Calculated properties

unsupported 7-cation-layer (001) slab cleaved from ferroelectric o-Hf0.5Zr0.5O2 (Pca21), polar axis: c, ordering: alternate Hf and Zr planes, adsorbates: none, face labels: by as-cut polarization; r2SCAN+rVV10 (remark: not checked against measurements; the film left that phase as it relaxed, and what it became depends on the search); avg. O bond length (O CN = 4, positive polar face): 2.24 Å; average q_Bader of O bound to 4 cations (P+ face): -1.37 e